[rev-vdW-DF2//r²SCAN+rVV10] amorphous SiO2 with 4.1 OH/nm², Mo(CO)6 adsorbed on a full inhibitor layer of 1,2,4-triazole (bound by triazole + OH* → C2H2N3* + H2O; 3.4 per nm²), simulation cell cross-section 1.45 nm² (remark: not checked against measurements; one patch of a glass that a learned potential made; the slab has a lower form): energy of molecular adsorption, with negative values meaning bound = -0.49 eV
[rev-vdW-DF2//r²SCAN+rVV10] W(110) (clean surface), H2 adsorbed on a full inhibitor layer of acetic acid (bound by AcOH → C2H3O2* + ½ H2; 7.4 per nm²), simulation cell cross-section 1.48 nm² (remark: r2SCAN+rVV10 missed its lab check on layers' densities and losses): energy of molecular adsorption, with negative values meaning bound = -0.04 eV
[r²SCAN+rVV10] NH2/NH-terminated amorphous Si3N4 (4.3 NH2/nm², 4.3 NH/nm²), MoO2Cl2 adsorbed on a full inhibitor layer of 2,2,6,6-tetramethyl-3,5-heptanedione (enol) (bound by Hthd + NH2* → C11H19O2* + NH3; 1.7 per nm²), simulation cell cross-section 1.16 nm² (remark: not checked against measurements; one patch of a glass that a learned potential made; the slab has a lower form): energy of molecular adsorption, with negative values meaning bound = -0.40 eV
[rev-vdW-DF2//r²SCAN+rVV10] Ru(0001) (clean surface), MoCl5 adsorbed on a full inhibitor layer of (dimethylamino)trimethylsilane (bound by SiMe3(NMe2) → SiC5H14N* + ½ H2; 1.9 per nm²), less one molecule per cell,, simulation cell cross-section 1.57 nm² (remark: not checked against measurements): energy of molecular adsorption, with negative values meaning bound = -5.38 eV